SevenNet-0 (machine-learned potential) predicts that Mg4HgPbSe4Te2 (space group Cm, monoclinic) has a speed of sound (shear waves, polycrystal) of 1.546 km s⁻¹ and a ΘD (elastic) of 164.1 K.
DFT (LDA) gives Nb substituting for Bi (site 1 of 3) in nevskite (BiSe) (space group P-3m1) (1 in 18) (remark: doubtful: it includes the strain energy of another functional's geometry) a substitution energy of 0.51 eV.
DFT (LDA) gives the (1 0 0) surface of MoSi2-type Au2Al (6.7 Å thick film) (remark: doubtful: it includes the strain energy of another functional's geometry) a surface energy σ of 1.51 J m-2.
DFT-PBEsol predicts that the (1 0 0) surface of Ni4Zn3Ge (space group I4/mmm, tetragonal) (9.6 Å thick film) has a near-Fermi-level density of states (DOS, window half-width ≈ 0.2 eV) of 0.538 states/eV per atom.
DFT-PBEsol gives ordered Sr0.5Ca0.5Ni2Sn (space group P-6m2, hexagonal) a near-Fermi-level density of states (DOS, window half-width ≈ 0.4 eV) of 0.656 states/eV per atom.
DFT-HSE06 predicts that a slab cut parallel to the (110) plane of HfPt2Au (with a thickness of about 12 Å) has a computed energy gap of 0.00 eV.
r²SCAN0 gives VInF3 (space group Pm-3m, cubic) a computed largest energy gap near the Fermi level of 3.474 eV, a computed energy of the lowest unoccupied state relative to the highest occupied state of 3.474 eV and a maximum local spin moment of 2.462 μ_B.
DFT-PBEsol predicts that Pd on the Co site (Pd_Co) (next to 9 Co and 3 Ni) in Co3Ni3Cu (space group R3m, rhombohedral) (16.7% Pd substitution) has a cell length a of 2.490 Å, a c of 42.61 Å, a mean distance between the dopant and its 12 nearest neighbours of 2.560 Å and a relative change in volume per atom of 3.574 %.